Calculated properties

## SiTe in Cmc2₁, orthorhombic, calculated at 300 K
r2SCAN+rVV10 results
50% quantile of the κL-weighted phonon frequency distribution: 58 cm-1
90% quantile of the κL-weighted phonon frequency distribution: 213 cm-1

## LaNO₄ in Pcca, orthorhombic
r2SCAN+rVV10 results
E_hull: 0.0 meV/atom
cohesive energy: 5.30 eV atom⁻¹
calculated density: 4.72 g/cm3